Calculated properties

compound & space group & system & method & remark & ΔE$_{f}$ [eV/atom] & lab value \\
\hline
Sc5AgS8 & F-43m & - & DFT-PBEsol & - & -1.74 & - \\
AsNbOY & #129 & - & DFT (LDA) & doubtful: it includes the strain energy of another functional's geometry & -2.10 & - \\
β-dichromium nitride & - & - & DFT (LDA) & doubtful: it includes the strain energy of another functional's geometry & -0.73 & formation enthalpy -31 kcal/mol, or -0.448 eV/atom \\
Br$_{2}$IInK & #1 & - & hybrid DFT (HSE06) & - & -1.24 & - \\
monoclinic tungsten(VI) oxide & #14 & - & BEEF-vdW & doubtful: it includes the strain energy of another functional's geometry & -2.15 & formation enthalpy -201.45 kcal/mol (298 K, yellow form) \\
ZrPt$_{6}$Zn$_{5}$ intermetallic & #65 & - & r2SCAN+SOC & doubtful: it includes the strain energy of another functional's geometry & -0.69 & - \\
zirconium platinum silicide (Zr$_{2}$PtSi$_{2}$) & #127 & - & DFT-PBEsol & - & -1.10 & - \\
tantalum silicide (TaSi) & #198 & - & BEEF-vdW & - & -0.44 & - \\
Ag$_{2}$Cu$_{3}$ intermetallic & #129 & - & hybrid DFT (HSE06) & doubtful: it includes the strain energy of another functional's geometry & 0.05 & - \\
calcium scandium selenide (CaScSe$_{2}$) & #123 & - & WC & doubtful: it includes the strain energy of another functional's geometry & -1.79 & - \\
barium gallium aluminum telluride (BaGaAlTe$_{4}$) & #125 & - & DFT-PBEsol & - & -0.81 & - \\
HfN$_{4}$NbVZr & #1 & - & MACE-MPA-0 (machine-learned potential) & - & -1.38 & - \\
ordered Ti$_{4}$Al$_{1.5}$Ga$_{1.5}$ & #12 & - & vdW-DF2 & doubtful: it includes the strain energy of another functional's geometry & -0.28 & - \\
BaZnInGa$_{2}$ intermetallic & #44 & - & DFT-PBEsol & - & -0.41 & - \\
AsB$_{5}$BiP$_{2}$Sb & #1 & - & hybrid DFT (HSE06) & - & 0.07 & - \\
VFe$_{2}$Pd$_{2}$Pt$_{4}$ intermetallic & #8 & - & DFT-PBEsol & doubtful & -0.30 & - \\
MgY$_{2}$Zn$_{3}$Cd intermetallic & #8 & - & PET-MAD-S 1.6 (machine-learned potential) & - & -0.36 & - \\
indium gallium aluminum phosphide (InGa$_{2}$Al$_{3}$P$_{6}$) & #5 & - & PET-OMAD-S (machine-learned potential) & - & -0.45 & - \\
HgMg$_{3}$Se$_{2}$Te$_{2}$ & #35 & - & PET-OMat-S (machine-learned potential) & - & -0.83 & - \\
hafnium zirconium vanadium sulfide (HfZrVS$_{6}$) & #149 & atomically thin sheet, number of layers: 1 & PET-OMat-S (machine-learned potential) & doubtful: it includes the strain energy of another functional's geometry & -1.27 & - \\
C$_{2}$InSSc$_{4}$ & #187 & - & DFT (r2SCAN) & - & -1.16 & - \\
WPt$_{2}$Ni intermetallic & #139 & - & MACE-MPA-0 (machine-learned potential) & - & -0.27 & - \\
BaCa$_{6}$ intermetallic & #148 & - & DFT (r2SCAN) & doubtful: it includes the strain energy of another functional's geometry & 0.04 & - \\
cesium rhenium oxide (Cs$_{3}$ReO$_{4}$) & #44 & - & DFT (r2SCAN) & doubtful: it includes the strain energy of another functional's geometry & -1.77 & - \\